Crystal, Space group, Case, Theory, Remark, Result, experiment
CdAl₂S₄ (cadmium thioaluminate), No. 141, "indium-for-aluminum substitution, substitution level 1/8", LDA, -, substitutional energy 1.54 eV, -
3R-MoS2, R3m, "sheet, 3 layers", HSE06@PBE, doubtful, electron affinity 3.83 eV, MoS2 (P63/mmc): electron affinity 4 eV
TaNb3CN3, P4mm, "W substituting for Ta, 1 in 4", LDA, -, substitutional energy 1.99 eV, -
InScS₃, No. 194, "(101̄0) facet, 7.2 Å thin film", PBE, -, surface energy per unit area 0.33 J/m², -